{"compound": "Hf0.5Zr0.5O2 in the tetragonal P42/nmc structure with Ba replacing 3.12% of the cations, charge-balanced by vacancies on 1.56% of the O sites", "system": "in-plane cell vectors of the polar phase's (111) plane scaled by -3% biaxial strain, own orientation of lowest energy, one special quasi-random Zr16Hf15BaO63 cell", "method": "r2SCAN+rVV10", "remark": "the tetragonal cell is distorted, and is tetragonal only on average", "CN_eff(Ba)": 7.7, "average first-shell bond length of Ba [angstrom]": 2.609, "CN_eff(Hf)": 6.3, "average first-shell bond length of Hf [angstrom]": 2.120, "CN_eff(Zr)": 6.2, "average first-shell bond length of Zr [angstrom]": 2.128}
{"compound": "polar orthorhombic (Pca21) ZrO2 with Ba on 3.12% of the cation sites and compensating vacancies on 1.56% of the O sites", "system": "(111) film at -1% biaxial strain, one quasi-random Zr31BaO63 cell", "method": "r2SCAN+rVV10", "CN_eff(Ba)": 6.9, "average first-shell bond length of Ba [angstrom]": 2.593, "CN_eff(Zr)": 6.6, "average first-shell bond length of Zr [angstrom]": 2.137, "CN_eff(O)": 3.3, "average first-shell bond length of O [angstrom]": 2.137}
{"compound": "non-polar Pbcn phase of HfO2 with 3.12% of the cations replaced by Ba and 1.56% of the O sites vacant for charge compensation", "system": "in-plane cell vectors of the polar phase's (001) plane scaled by -1% biaxial strain, own orientation of lowest energy, one special quasi-random Hf31BaO63 cell", "method": "r2SCAN+rVV10", "CN_eff(Ba)": 6.1, "average first-shell bond length of Ba [angstrom]": 2.586, "CN_eff(Hf)": 5.7, "average first-shell bond length of Hf [angstrom]": 2.080, "CN_eff(O)": 2.8, "average first-shell bond length of O [angstrom]": 2.081}